Simulation summary

Formula & System & Functional & Mode kinetic energy fraction on the defect P & Kinetic energy distribution (KED) fraction for one gallium atom 2.23 Å from the defect's phosphorus & Kinetic energy distribution (KED) fraction for one gallium atom 2.20 Å from the defect's phosphorus & Kinetic energy distribution (KED) fraction for one gallium atom 2.22 Å from the defect's phosphorus & Polar angle θ of the displacement relative to c (defect P) [deg] \\
\hline
wurtzite GaN & vacancy–P complex (V_{N}–P_{N}), charge +1, C1 symmetry, local vibrational mode: the 3rd highest of 3, mainly a stretch of Ga-P, in a phonon gap & r2SCAN meta-GGA & 0.73 & 0.17 & 0.03 & 0.03 & 73 \\